Ba3Ti2VO9 (C2/m)
functional: r2SCAN+U shifted to the HSE06 gap
refractive index at long wavelengths: 2.28
electronic permittivity: 5.20
refractive index at 589 nm: 2.38
birefringence at long wavelengths: 0.042
birefringence at 589 nm: 0.048
onset of direct absorption at 1 per μm: 3.49 eV